First-principles data

AlInGa2As4 (#115), 1 + 1 superlattice / DFT (PBEsol) / atomic volume 24.1 Å3/atom
SnGeS$_{2}$Se$_{2}$ (P3m1), 1/1 SL / r²SCAN+D3(BJ) / arithmetic mean of the Voigt and Reuss shear moduli 21.51 GPa / VRH Young's modulus 53.82 GPa / C$_{11}$ 128.1 GPa / C$_{12}$ 40.48 GPa / C$_{13}$ 11.34 GPa / C$_{33}$ 30.09 GPa
ZrSeTe, sheet, untwisted bilayer, Te facing a hollow of the other layer / HSEsol (remark: doubtful) / electron affinity (EA) 5.13 eV
PdNiSiGe (Pm), 1 + 1 superlattice / DFT (PBEsol) / electronic DOS in a window of about ±0.4 eV centered on the Fermi energy 0.288 states/eV per atom
MoTe2, sheet, two layers, turned 180°, Te over a hollow / r²SCAN+rVV10 (remark: doubtful: two programs disagree under rev-vdW-DF2) / center-to-center interlayer distance 7.306 Å
Hf-Zr compound HfZr (P$\bar{6}$m2), 1/1 SL / DFT-LDA / electronic DOS in a window of about ±0.4 eV centered on the Fermi energy 1.041 states/eV per atom / direction-averaged Drude plasma frequency 3.781 eV / intraband plasma frequency ω$_{p}$ (E ∥ ab) 3.842 eV / Drude plasma energy ħω_p along the c axis 3.655 eV / (ρλ)_avg over directions 15.17 10⁻¹⁶ Ω m² / in-plane ρλ product 16.00 10⁻¹⁶ Ω m²
platinum sulfide (PtS$_{2}$), sheet, 2L, parallel orientation, S eclipsing S / PET-OMat-S+D3(BJ) (machine-learned potential) / adhesion energy between the two layers 0.255 J/m²
hexagonal LaCl$_{3}$ (P6$_{3}$/m) / r2SCAN meta-GGA / E$_{f}$ -2.79 eV atom⁻¹ [measured: formation enthalpy -255.91 kcal/mol (298 K, solution calorimetry)]